First-principles data

When In4Al2P3Sb3 (Cm) ([100] axis strained uniaxially by +2.4%) is calculated with DFT-r2SCAN, the atomic volume is 28.4 A^3/atom.
When Pb2HfZrO6 (I4mm) (at a pressure of 5 GPa) is calculated with optB88-vdW, the atomic volume is 14.2 A^3/atom.